Computed values

Calculations on C₂H₁₀F₇N₂Ta (C2/c) with r2SCAN+rVV10 yield an elastic tensor component C11 of 29.1 GPa, an elastic tensor component C12 of 8.1 GPa, an elastic tensor component C13 of 19.1 GPa, an elastic tensor component C22 of 57.3 GPa, an elastic tensor component C23 of 26.7 GPa and an elastic tensor component C33 of 36.1 GPa.
With r2SCAN+rVV10, we obtain for buckhornite (AuBiPb₂Te₂S₃) an elastic tensor component C11 of 121 GPa, an elastic tensor component C12 of 54.2 GPa, an elastic tensor component C13 of 18.0 GPa, an elastic tensor component C22 of 91.7 GPa, an elastic tensor component C23 of 15.2 GPa and an elastic tensor component C33 of 70.9 GPa.
With r2SCAN, we obtain for CuEr₂KSe₄ (Cmcm) an elastic tensor component C11 of 111 GPa, an elastic tensor component C12 of 31.1 GPa, an elastic tensor component C13 of 24.3 GPa, an elastic tensor component C22 of 75.2 GPa, an elastic tensor component C23 of 34.7 GPa and an elastic tensor component C33 of 94.8 GPa.
Calculations on AlZnLa₃Se₇ (P6₃) with r2SCAN+rVV10 yield an elastic tensor component C11 of 97.2 GPa, an elastic tensor component C12 of 28.3 GPa, an elastic tensor component C13 of 43.8 GPa, an elastic tensor component C33 of 61.4 GPa and an elastic tensor component C44 of 28.4 GPa.
With r2SCAN, we obtain for Ti2MnIr2ZnAl2 (P-4m2) an elastic tensor component C11 of 363 GPa, an elastic tensor component C12 of 100 GPa, an elastic tensor component C13 of 153 GPa, an elastic tensor component C33 of 290 GPa, an elastic tensor component C44 of 137 GPa and an elastic tensor component C66 of 82.5 GPa.
Calculations on Mn2Al (Cmcm) with r2SCAN yield an elastic tensor component C11 of 107 GPa, an elastic tensor component C12 of 54.2 GPa, an elastic tensor component C13 of 42.8 GPa, an elastic tensor component C22 of 98.0 GPa, an elastic tensor component C23 of 60.9 GPa and an elastic tensor component C33 of 125 GPa.
Calculations on TlCdI3 (Pnma) with r2SCAN+rVV10 yield an elastic tensor component C11 of 25.9 GPa, an elastic tensor component C12 of 18.3 GPa, an elastic tensor component C13 of 18.0 GPa, an elastic tensor component C22 of 37.1 GPa, an elastic tensor component C23 of 17.9 GPa and an elastic tensor component C33 of 36.5 GPa.
With r2SCAN+rVV10, we obtain for ReNa₂Cl₆ (R3̄) an elastic tensor component C11 of 38.5 GPa, an elastic tensor component C12 of 13.2 GPa, an elastic tensor component C13 of 7.2 GPa, an elastic tensor component C33 of 20.2 GPa, an elastic tensor component C44 of 7.5 GPa and an elastic tensor component C14 of 0.4 GPa.
Calculations on InCoHf₂ (C2/m) with r2SCAN yield an elastic tensor component C44 of 49.4 GPa, an elastic tensor component C55 of 63.3 GPa, an elastic tensor component C66 of 52.9 GPa, an elastic tensor component C15 of 24.7 GPa, an elastic tensor component C25 of -8.5 GPa and an elastic tensor component C35 of 0.5 GPa.
Calculations on CoMg₃O₄ (Cmmm) with r2SCAN+U yield an elastic tensor component C11 of 346 GPa, an elastic tensor component C12 of 106 GPa, an elastic tensor component C13 of 68.8 GPa, an elastic tensor component C22 of 304 GPa, an elastic tensor component C23 of 109 GPa and an elastic tensor component C33 of 340 GPa.
Calculations on Mg(NO₃)₂·2H₂O (P2₁/c) with r2SCAN+rVV10 yield an elastic tensor component C44 of 23.8 GPa, an elastic tensor component C55 of 26.4 GPa, an elastic tensor component C66 of 14.4 GPa, an elastic tensor component C15 of 5.2 GPa, an elastic tensor component C25 of -0.9 GPa and an elastic tensor component C35 of 2.4 GPa.
Calculations on Y₅SeS₅ (C2/m) with r2SCAN yield an elastic tensor component C44 of 30.1 GPa, an elastic tensor component C55 of 63.3 GPa, an elastic tensor component C66 of 30.9 GPa, an elastic tensor component C15 of -19.3 GPa, an elastic tensor component C25 of 1.3 GPa and an elastic tensor component C35 of 24.4 GPa.